DFT results

crystal  symmetry  case  functional  remark  highest-frequency Γ mode without LO–TO splitting [cm^-1]
ZnAlPSe  R3m  -  WC  without LO-TO splitting  445
AlAu3O6  P-1  -  MACE-MPA-0+D3(BJ) (machine-learned potential)  without LO-TO splitting  700
B2 CoFe  -  -  EAM (force field)  without LO-TO splitting  289
FeMoB$_{2}$  Amm2  -  SevenNet-0 (machine-learned potential)  without LO-TO splitting  577
ZrGe2O6  P-31m  -  MACE-MPA-0 (machine-learned potential)  without LO-TO splitting  706
LuAu$_{2}$  P6/mmm  +3.6% [0001] uniaxial strain, lateral dimensions fixed  GGA-PBEsol  without LO-TO splitting  154
FePtAl  P6$_{3}$/mmc  -  GGA-PBEsol  without LO-TO splitting  345
TiMo4Co  C2/m  -  PET-OMat-S (machine-learned potential)  without LO-TO splitting  282
Ba2MgZnN  P4/mmm  -  SevenNet-l3i5 (machine-learned potential)  without LO-TO splitting  574
Ag$_{6}$Si  P4/mmm  -  AM05  without LO-TO splitting  294
Ce$_{2}$GaAl$_{4}$Si  Amm2  -  GGA-PBEsol  without LO-TO splitting  315
HgInPS  R3m  -  PET-OMat-S (machine-learned potential)  without LO-TO splitting  307